compound  space group  case  functional  mean distance from N to 3 Ga neighbours (for the defect's N, 64-site cell, one k-point) [Å]
zinc-blende GaAs  F-43m  N on As's site next to Sn on Ga's site, charge 0, C3v symmetry  PBEsol at r²SCAN's lattice  2.045